When USrBa2O6 [R-3] is calculated with DFT-PBEsol, the density is 6.78 g/cm³. When Tl2ICl [P4/mmm] is calculated with r2SCAN+rVV10, the density is 7.45 g/cm³, the energy above competing phases is 21 meV/atom and the cohesive energy is 2.82 eV/atom. We ran DFT (r2SCAN) on Rh2BH [P63/mmc] and found that its density is 9.84 g/cm³, its cohesive energy is 5.06 eV/atom and its states at Fermi level is 0.601 per eV per atom. We ran DFT (LDA) on MgCa [Pm-3m] and found that its density is 1.86 g/cm³ and its states at Fermi level is 0.86 per eV per atom.